La2RhSe [R-3m] by r2SCAN+rVV10 => 400–700 nm absorption cross section per volume of a sphere in water in the small-particle limit 12 μm²/μm³, 700–1350 nm absorption cross section per volume of a sphere in water in the small-particle limit 7.7 μm²/μm³
Co3Ga2Ge2 [Immm] by r2SCAN meta-GGA => electronic DOS at the Fermi energy 0.38 per eV per atom
potassium hexafluoroiridate(IV) (K2IrF6) [P-3m1] by r2SCAN meta-GGA (remark: elastically unstable) => elastic stiffness constant C11 33.5 GPa, elastic stiffness constant C12 48.7 GPa, elastic stiffness constant C13 22.3 GPa, elastic stiffness constant C33 48.1 GPa, elastic stiffness constant C44 12.9 GPa, elastic stiffness constant C14 -2.0 GPa
Gd2Au2Sn [P4/mbm] by r2SCAN meta-GGA => avg. Bader charge (Gd) 1.62 e, avg. Bader charge (Au) -1.38 e, avg. Bader charge (Sn) -0.48 e
Zr2Ti4Ga3N3 [C2/c] by r2SCAN meta-GGA => mean atomic volume 13.7 Å³/atom
Rb2Sn2SeS2 [C2/m] by r2SCAN+rVV10 => avg. Bader charge (Rb) 0.80 e, avg. Bader charge (Sn) 0.85 e, avg. Bader charge (Se) -1.05 e, avg. Bader charge (S) -1.12 e
GeOSe [P21/c] by r2SCAN + SOC => valence-band spin splitting Δ_v 0.00 meV, coefficient α of the SOC-induced valence-band spin splitting 0.00 eV Å, SOC-induced conduction-band spin splitting 0.00 meV, conduction-band spin-splitting coefficient α 0.00 eV Å
BaPtGa2 [Cmcm] by r2SCAN meta-GGA => R(450 nm) 37 %, R(550 nm) 53 %, R(633 nm) 56 %, R(650 nm) 57 %
Li2MnSbSe4 [P2/m] by r2SCAN meta-GGA => modulus of the antimony nuclear quadrupole coupling e²Qq/h 29.1 MHz, highest nuclear quadrupole resonance frequency of antimony 8.60 MHz
Na2Mn2GeS6 [C2/m] by r2SCAN shifted to the HSE06 gap => computed blueshift of the absorption onset from the bandgap 0.02 eV, energy at which direct absorption first reaches 10 per micrometre 1.95 eV, α at 589 nm (direct transitions only) 9.5 per μm, photovoltaic efficiency limit of a 0.5 μm film from direct optical transitions 26.0 %
La5GaTe4 [I4/m] by r2SCAN+rVV10 => λ_dip (reflectance) 480 nm, minimum reflectance of the dip 20 %
Li2PaSn3Se6 [C2/m] by r2SCAN+rVV10 => Pa 6d electron count per atom (filled states) 2.5, Pa 5f electron count per atom (filled states) 1.9, occupied Pa 5f band center relative to the valence band maximum -0.97 eV, Sn 5s electron count per atom (filled states) 1.9, occupied Sn 5s band center relative to the valence band maximum -6.25 eV, Sn 5p electron count per atom (filled states) 1.6
D022 tantalum trialuminide by r2SCAN meta-GGA => avg. Bader charge (Ta) -1.25 e, avg. Bader charge (Al) 0.42 e
Ti6PdGaN2 [Fm-3m] by r2SCAN meta-GGA => electric field gradient V_zz at Ti -8.51 ×10²¹ V/m², EFG asymmetry parameter η at the Ti site 0.36, modulus of the titanium nuclear quadrupole coupling e²Qq/h 50.8 MHz, highest nuclear quadrupole resonance frequency of titanium 10.7 MHz, electric field gradient V_zz at Pd 0.00 ×10²¹ V/m², electric field gradient V_zz at Ga 0.00 ×10²¹ V/m²
CsCdBi [P4/nmm] by r2SCAN+rVV10 => heat of formation -0.45 eV/atom
AmTc2O8 [P-3m1] by r2SCAN+rVV10 => N_6d(E_F) of Am in states/(eV·Am atom) 0.041, N_5f(E_F) of Am in states/(eV·Am atom) 1.32, N_4d(E_F) of Tc in states/(eV·Tc atom) 0.14, N_2p(E_F) of O in states/(eV·O atom) 0.035